Crystal; Symmetry; Method; Electron DOS effective mass [m_0]; Effective DOS N_c (T = 300 K) [cm⁻³]; ΔE to next CB [eV]; Hole effective mass [m_0]; Hole density-of-states effective mass [m_0]; Effective density of states in the valence band at 300 K [cm⁻³]
cubic ZrS2; Fd-3m; DFT (r2SCAN); 0.57; 1.1e+19; 0.00; 1.0; 2.3; 8.9e+19